With r2SCAN+rVV10, we obtain for a neutral Cu vacancy in CuIn2AsTe2 [I-4m2] a change in total cell magnetization due to one vacancy of 0.00 Bohr magnetons. With r2SCAN, we obtain for a neutral O vacancy (VO) in Ga2Ba3O6 [#15] a change in total cell magnetization due to one vacancy of 0.00 Bohr magnetons. With r2SCAN+U, we obtain for a neutral Mo vacancy (VMo) in rutile molybdenum dioxide a change in total cell magnetization due to one vacancy of -6 Bohr magnetons. Calculations on a neutral vanadium vacancy (Vac_V) in VAlO3 [#148] with r2SCAN+U yield a change in total cell magnetization due to one vacancy of 1 Bohr magnetons. With r2SCAN+U, we obtain for a neutral Mn vacancy in Cs2MnF4 [I4/mmm] a change in total cell magnetization due to one vacancy of 3 Bohr magnetons. With r2SCAN, we obtain for a neutral Sn vacancy (VSn) in Sn2AgCa2 [#12] a change in total cell magnetization due to one vacancy of 0.00 Bohr magnetons. Calculations on a neutral Hf vacancy (VHf) in TiHf7O16 [#3] with r2SCAN yield a change in total cell magnetization due to one vacancy of 0.00 Bohr magnetons. With r2SCAN+U, we obtain for a neutral O vacancy (VO) in Ti2Si2O7 [#12] a change in total cell magnetization due to one vacancy of 0.00 Bohr magnetons. Calculations on a neutral O vacancy in FeIn(BO3)2 [R-3] with r2SCAN yield a change in total cell magnetization due to one vacancy of 0.17 Bohr magnetons. With r2SCAN, we obtain for a neutral Ba vacancy (VBa) in Ba2P2TeO9 [#2] a change in total cell magnetization due to one vacancy of 0.00 Bohr magnetons. Calculations on a neutral Cu vacancy (VCu) in NbCu3Te4 [#121] with r2SCAN yield a change in total cell magnetization due to one vacancy of 0.00 Bohr magnetons. With r2SCAN, we obtain for a neutral O vacancy (VO) in MnCaSrO4 [#107] a change in total cell magnetization due to one vacancy of 0.00 Bohr magnetons.